[r²SCAN+rVV10] SnNbS2(0001) slab (R-3m): electron work function = 6.21 eV
[r²SCAN+rVV10] orthorhombic BeSiN2 (Pna21): shear elastic modulus = 188 GPa, modulus of elasticity in tension = 447 GPa
[r2SCAN meta-GGA] NbPtSn (F-43m): bulk modulus = 160 GPa
[r2SCAN meta-GGA] AlTi3O6 (R-3): crystal density = 4.30 g/cc, ΔE vs. competing phases = 76 meV per atom, E_coh per atom = 6.59 eV per atom
[HSE06 hybrid DFT] high-pressure orthorhombic tungsten(IV) oxide: calculated band-gap energy = 1.53 eV
[RPBE] LaThIrPt5Ga(001) slab (Cm): ΔE_H (RPBE) = -0.24 eV, CH3 adsorption energy (RPBE) = 1.15 eV, DFT-RPBE adsorption energy of atomic hydrogen minus that of CH3 = -1.39 eV
[r2SCAN meta-GGA] ThHfO4(010) slab (C2/c) (remark: about 0.8 eV less on a face of like energy): ionization potential (semilocal DFT) = 7.59 eV, electron affinity at the semilocal level = 2.41 eV
[r2SCAN meta-GGA] TiGeSi10N16 (Pm): calculated band-gap energy = 2.53 eV